According to SevenNet-l3i5 (machine-learned potential), Y6BiO12 [R-3] has a ΔEf of -2.98 eV per atom.
At the DFT-PBEsol level, ZrPbO4 [I-4m2] shows a ΔEf of -2.15 eV per atom.